Simulation summary

crystal; case; theory; remark; log10 of the reactive uptake coefficient at 300 °C, excluding site blocking by the layer
surface step (CH3)2NNH2* → N(CH3)2* + NH2* on Rh (111) precovered by 1.9 (Cp) per nm²; 1.57 nm² surface supercell; harmonic transition-state theory on optB88-vdW//rev-vdW-DF2; "the same calculation in rev-vdW-DF2 missed its lab check on clean surfaces' barriers; any barrier to entering the layer is left out; may be too fast, as any rise to the separated fragments isn't counted"; 0.0
the reaction H2* → 2 H* on Mo(110) precovered with 4.5 N(CH3)2 per nm²; 1.12 nm² cell; harmonic transition-state theory on optB88-vdW//rev-vdW-DF2; "the same calculation in rev-vdW-DF2 missed its lab check on clean surfaces' barriers; the layer rearranges into a higher form than its reference, and a lower one may exist; any barrier to entering the layer is left out; no saddle, as the path falls straight to the products"; -1.4
bond-breaking step HCHO* → HCO* + H* on chlorine-precovered iridium (111), 7.8 Cl nm⁻²; 1.03 nm² surface supercell; harmonic transition-state theory on r²SCAN+rVV10//rev-vdW-DF2; "the same calculation in rev-vdW-DF2 missed its lab check on clean surfaces' barriers; the layer rearranges into a higher form than its reference, and a lower one may exist; the search may have missed a lower arrangement of the layer; any barrier to entering the layer is left out"; -2.8
elementary step H2O* → OH* + H* on the Ru(0001) surface precovered by 3.1 Me-amd nm⁻²; 1.59 nm² cell, Me-amd: N,N'-dimethylacetamidinate; harmonic transition-state theory on RPBE//rev-vdW-DF2; any barrier to entering the layer is left out; -7.6